DFT results

Crystal  Space group  System  expt.  Theory  Remark  Result
H₄SnN₂F₂  C2/m  sheet, number of layers: 1  -  HSE06@PBE  -  calculated band-gap energy 5.00 eV
K2ZnS2O6  R-3m  -  -  HSE06@PBE  -  calculated band-gap energy 5.74 eV
La₂YNbO₇  Ama2  -  -  GGA-PBE  doubtful: it includes the strain energy of another functional's geometry  E_form -3.32 eV atom⁻¹
silver tin diselenide  R3̄m  Ga-for-Sn substitution, 1-in-7 replacement  -  GGA-PBE  -  a-axis lattice constant 4.035 angstrom; lattice parameter c 19.74 angstrom; mean distance between the dopant and its 6 nearest neighbours 2.737 angstrom; lattice volume change on a per-atom basis -1.740 %
dipotassium triselenide  Cc  neutral missing Se atom (7-fold site), 30-atom supercell  -  r²SCAN  -  mean outward relaxation of the nearest neighbours around the defect -0.307 angstrom; greatest distance moved by any host atom 0.378 angstrom
L11 CuNi  R-3m  (11-20) surface, 8.7 Å film  -  r²SCAN  -  electron work function 4.47 eV
ordered Ga₀.₂₅Al₀.₇₅N  P3m1  (112̄0) surface, slab thickness = 4.7 Å  -  PBE+D3  -  VBM depth below vacuum 5.45 eV
CuNbO₃  R3̄c  -  -  GGA-PBE  -  E_form -1.88 eV atom⁻¹
KCuMoN2  P-4m2  -  -  PET-OMAD-S (machine-learned potential)  -  volume 16.2 A^3/atom
CdGa₂  P3̄m1  Si-for-Ga substitution, 1-in-18 replacement  -  GGA-PBE  -  a-axis lattice constant 3.098 angstrom; lattice parameter c 7.284 angstrom; mean distance between the dopant and its 12 nearest neighbours 3.026 angstrom; lattice volume change on a per-atom basis -0.757 %
ordered Zr₀.₅Ti₀.₅O₂  C2/m  -  Zr0.5Ti0.5O2 (orthorhombic, Pbcn): density 5.06 g/cm³  GGA-PBE  -  a-axis lattice constant 10.98 angstrom; lattice constant b 3.918 angstrom; lattice parameter c 7.832 angstrom; crystallographic density Dx 4.292 g/cc; average nearest-neighbor distance 1.980 angstrom; cell angle beta (conventional cell) 111.0 degrees
HfSi₂C₃  Cmc2₁  (110) surface, slab thickness = 5.0 Å  -  r²SCAN  -  E_vac − E_CBM 2.39 eV
Na₂ReI₃Br₃  -  sheet  -  HSE  -  calculated band-gap energy 2.54 eV
BiIn2GaO6  R3  neutral Bi-on-In antisite (site 1 of 2), 30-atom cell  -  GGA-PBE  -  calculated widest gap in the density of states around EF 1.853 eV; calculated E_gap (HOMO-LUMO) 1.853 eV
Cs₃Bi₂AsF₁₈  P3̄  -  -  r²SCAN  -  ΔE_mix vs. R3̄ CsAsF₆ and R3̄ CsBiF₆ 2.301 meV/atom
CdO  P42/mnm  neutral O vacancy, 32-atom cell  -  r²SCAN  -  mean outward relaxation of the nearest neighbours around the defect -0.220 angstrom; greatest distance moved by any host atom 0.245 angstrom